DFT results

clean Si(001)-(2×1) apart from the reaction site, reaction Cl* + H* → HCl(g) (recombinative desorption) at neighbouring atoms of two dimers in one row (Si-Cl and C-H), surface supercell of 2.36 nm²
functional: r²SCAN+rVV10
remark: other bonds change too; the surface rearranged as it relaxed
ZPE correction to Ea: -0.18 eV

clean Si(001)-(2×1) apart from the reaction site, reaction BCl* → B* + Cl* (decomposition of an adsorbed fragment; the group's Cl moves to a surface Si atom that is bonded to its site) bridging neighbouring atoms of two dimers in one row (Si and Si), surface supercell of 2.36 nm²
functional: r²SCAN+rVV10
remark: the surface rearranged as it relaxed
ZPE correction to Ea: -0.04 eV

amorphous SiO2 with 4.1 OH per nm², reaction O-H* + (O)2GaEt* → (O)3Ga* + C2H6 (later ligand exchange; following O-H* + GaEt3 → O-GaEt2* + C2H6 and then O-H* + O-GaEt2* → (O)2GaEt* + C2H6; the grafted Ga is bonded to two O of the surface), 1.45 nm² cell
functional: r²SCAN+rVV10
remark: one patch of a glass that a learned potential made
ZPE correction to Ea: -0.14 eV

Si0.5Ge0.5(100), with OH on each dimer's Si and H on its Ge, on alternate sides of the row, reaction O-H* + MoO2Cl2 → O-MoO2Cl* + HCl (first ligand exchange), surface supercell of 1.22 nm²
functional: r²SCAN+rVV10
remark: one random arrangement of the alloy
zero-point correction to Ea from the adsorbed state: -0.15 eV
zero-point vibrational contribution to the energy of the activated complex, relative to the separated reactants: -0.11 eV
ZPE shift of the initial-state adsorption energy (before reaction): 0.03 eV
ZPE(separated products) − ZPE(separated reactants): -0.11 eV

otherwise H-covered Ge(001)-2×1, reaction SiH2CH3* → SiH* + CH4(g) (elimination from an adsorbed fragment; the group's CH3 leaves with one of its own H atoms) at the two atoms of one dimer (Ge-SiH2CH3 and Ge-H), 2.56 nm² cell
functional: r²SCAN+rVV10
ZPE(TS) − ZPE(initial state of the path): -0.07 eV
ΔZPE of reaction (to separated products): -0.02 eV

NH2/NH-terminated β-Si3N4(0001) (6.0 and 6.0 nm⁻², respectively), etch step (*N)2(*NH)Si(NH2) + HBr(g) → (*N)2(*NH)SiBr + NH3(g) (HBr replacing NH2), cell area 1.50 nm²
functional: r²SCAN+rVV10
remark: the saddle covers only a later part of the step
ZPE correction to Ea, referenced to the start of the path: -0.01 eV
zero-point contribution to the energy of the transition state above the separated reactants: 0.16 eV

H-terminated GaN(0001) apart from the reaction site, reaction Ga(CH3)3(g) + NH2* → NH(Ga(CH3)2)* + CH4(g) (exchange with a surface group; the two bonds swap partners) at a surface Ga atom, θ(H) = 3/4, H adsorbed on a neighbouring Ga atom, in-plane cell area 1.05 nm²
functional: r²SCAN+rVV10
remark: other bonds change too; the surface rearranged as it relaxed
ZPE(TS) − ZPE(initial state of the path): -0.18 eV
zero-point vibrational contribution to the energy of the activated complex, relative to the separated reactants: -0.09 eV
ZPE(separated products) − ZPE(separated reactants): -0.03 eV

hydroxylated monoclinic HfO2(-111), with 2.3 terminal OH and 2.3 bridging OH per nm², reaction O-H* + Zr(NMe2)4 → O-Zr(NMe2)3* + HNMe2 (first ligand exchange), 1.31 nm² cell
functional: r²SCAN+rVV10
zero-point correction to Ea from the adsorbed state: -0.08 eV
zero-point vibrational contribution to the energy of the activated complex, relative to the separated reactants: -0.05 eV
ZPE shift of the initial-state adsorption energy (before reaction): 0.03 eV
ZPE(separated products) − ZPE(separated reactants): 0.03 eV

amorphous InGaZnO4 with no terminating surface groups, reaction HfCl3* → HfCl2* + Cl* (further dissociation; following HfCl4 → HfCl3* + Cl*; the grafted Hf is bonded to three O of the surface), simulation cell of area 1.16 nm²
functional: r²SCAN+rVV10
remark: one patch of a glass that a learned potential made; other bonds change too
zero-point correction to the activation barrier: 0.00 eV
zero-point correction to the reaction energy: 0.01 eV

unpassivated clean InP(110) surface, reaction Al (adatom) + In (top layer) → Al (top layer) + In (adatom) (an adatom's exchange into the top layer), surface supercell of 1.47 nm²
functional: r²SCAN+rVV10
ZPE correction to Ea: -0.01 eV
change in zero-point energy on reaction: 0.00 eV